{"compound": "orthorhombic SrSc4O6 (0 0 1)", "space_group": "Cmcm", "system": "terminated by a half-occupied layer of SrO, with O beneath", "method": "r2SCAN", "work function [eV]": 2.95}
{"compound": "L12 ZrAl3 (1 0 0)", "system": "ZrAl-terminated, with 2 Al beneath", "measured": "ZrAl3 (phase not stated): work function 3.31 eV (1400 K, approximate)", "method": "r2SCAN", "work function [eV]": 4.07}
{"compound": "orthorhombic MnAl2 (0 0 1)", "space_group": "Cmcm", "system": "MnAl2-terminated, with MnAl2 beneath", "method": "r2SCAN", "work function [eV]": 4.46}
{"compound": "Hf3Zr3GaSb2", "space_group": "P-62m", "system": "(11-20) surface, ending in Hf over 2 Zr", "method": "r2SCAN", "work function [eV]": 3.65}
{"compound": "Sc3SiSe2", "space_group": "C2/c", "system": "(110) surface, ending in Sc over Se", "method": "r2SCAN", "work function [eV]": 2.66}
{"compound": "monoclinic NiV2S4 (1 0 0)", "space_group": "C2/m", "system": "Ni-terminated, with S beneath", "method": "r2SCAN", "work function [eV]": 4.12}
{"compound": "cubic CmPt2 (3 1 1)", "space_group": "Fd-3m", "system": "Cm-terminated, with 3 Pt beneath", "method": "r2SCAN", "work function [eV]": 3.76}
{"compound": "tetragonal ScCuAu (1 1 0)", "space_group": "I4mm", "system": "ScCuAu-terminated, with ScCuAu beneath", "method": "r2SCAN", "work function [eV]": 4.08}
{"compound": "tetragonal GdCoC (1 0 0)", "space_group": "P42/mmc", "system": "Gd2C-terminated, with Co2C beneath", "method": "r2SCAN", "work function [eV]": 3.39}
{"compound": "orthorhombic Sc2InSe4 (0 0 1)", "space_group": "Cmcm", "system": "Se-terminated, with Sc beneath", "method": "r2SCAN", "work function [eV]": 4.76}
{"compound": "monoclinic Mo8P5 (1 0 0)", "space_group": "Pm", "system": "P-terminated, with Mo beneath", "method": "r2SCAN", "work function [eV]": 4.48}
{"compound": "Nb2RuPtSn2", "space_group": "I-42d", "system": "(001) surface, ending in half a plane of RuPt over Nb2Sn2", "method": "r2SCAN", "work function [eV]": 4.04}
{"compound": "orthorhombic TiCuGe (0 0 1)", "space_group": "Pnma", "system": "Cu-terminated, with Cu beneath", "method": "r2SCAN", "work function [eV]": 4.08}
{"compound": "monoclinic Ag2NiRhF8 (1 0 -1)", "space_group": "P2/m", "system": "terminated by 2 F, with 2 F and Ag2NiRh beneath", "method": "r2SCAN", "work function [eV]": 6.96}
{"compound": "Fe3Co4Ga", "space_group": "P4/mmm", "system": "(101) surface, ending in half a plane of Fe over 2 Co", "method": "r2SCAN", "work function [eV]": 4.09}
{"compound": "orthorhombic CuPdRhS4 (0 1 1)", "space_group": "Imma", "system": "terminated by a half-occupied layer of Pd, with Cu beneath", "method": "r2SCAN", "work function [eV]": 5.24}
{"compound": "Mn3Co4Ga", "space_group": "I4/mmm", "system": "(101) surface, ending in half a plane of Co over Mn, Co and Mn", "method": "r2SCAN", "work function [eV]": 4.06}
{"compound": "rhombohedral LaCr6S8 (10-11)", "space_group": "R-3", "system": "terminated by a half-occupied layer of La, with S beneath", "method": "r2SCAN", "work function [eV]": 3.53}
{"compound": "beta-Ta3Ge (0 0 1)", "system": "terminated by Ta (out of TaGe), with Ge (out of TaGe) and Ta beneath", "method": "r2SCAN", "work function [eV]": 4.35}
{"compound": "orthorhombic Sc4AgAl3 (0 1 1)", "space_group": "Pmmm", "system": "terminated by Sc (out of ScAg), with ScAl beneath", "method": "r2SCAN", "work function [eV]": 3.31}
{"compound": "La4MgCo", "space_group": "F-43m", "system": "(100) surface, ending in half a plane of Mg over La", "method": "r2SCAN", "work function [eV]": 2.99}
{"compound": "orthorhombic MgPtSi (1 0 0)", "space_group": "Pnma", "system": "terminated by a half-occupied layer of Mg, with a half-occupied layer of Mg and Pt beneath", "method": "r2SCAN", "work function [eV]": 3.43}
{"compound": "orthorhombic SrCo2Sn8 (1 1 0)", "space_group": "Cccm", "system": "terminated by 4 Sn, with Sr beneath", "method": "r2SCAN", "work function [eV]": 4.19}
{"compound": "cubic CaPd4Ag (1 0 0)", "space_group": "F-43m", "system": "terminated by 2 Pd, with Ca beneath", "method": "r2SCAN", "work function [eV]": 4.34}
{"compound": "tetragonal YbIrIn5 (0 0 1)", "space_group": "P4/mmm", "system": "terminated by 2 In, with Ir beneath", "method": "r2SCAN", "work function [eV]": 3.95}
{"compound": "Ti3NiIr2GaAl2", "space_group": "Amm2", "system": "(011) surface, ending in Ga over Ir", "method": "r2SCAN", "work function [eV]": 4.69}
{"compound": "ZrIrSn", "space_group": "P-62m", "system": "(0001) surface, ending in Zr3Ir over Ir2Sn3", "method": "r2SCAN", "work function [eV]": 3.47}
{"compound": "L12 FeNi3 (1 1 0)", "space_group": "Pm-3m", "system": "FeNi-terminated, with 2 Ni beneath", "method": "r2SCAN", "work function [eV]": 4.04}
{"compound": "orthorhombic ordered CoGa0.25Al0.75 (0 1 0)", "space_group": "Pmmm", "system": "Co2GaAl-terminated, with Co2Al2 beneath", "method": "r2SCAN", "work function [eV]": 4.98}
{"compound": "W2As3", "space_group": "C2/m", "system": "(001) surface, ending in WAs over As", "method": "r2SCAN", "work function [eV]": 4.53}
{"compound": "triclinic Fe7Al12 (0 0 1)", "space_group": "P-1", "system": "terminated by a half-occupied layer of Al, with Al and Fe beneath", "method": "r2SCAN", "work function [eV]": 4.46}
{"compound": "cubic Mn3InC (1 1 1)", "space_group": "Pm-3m", "system": "C-terminated, with Mn3In beneath", "method": "r2SCAN", "work function [eV]": 4.75}